Calculated properties

With PBE, we obtain for lanthanum iron silicide (LaFe₃Si₂) in P6/mmm (+2.4% biaxial strain in the (0001) plane) (remark: doubtful) a lattice constant c of 3.621 Å and a strain normal to the (0001) plane of -2.178 %.
With PET-OMat-S (machine-learned potential), we obtain for Hf₂WSiO₈ in Pm (remark: without LO-TO splitting) a highest zone-center phonon frequency of 839 cm-1.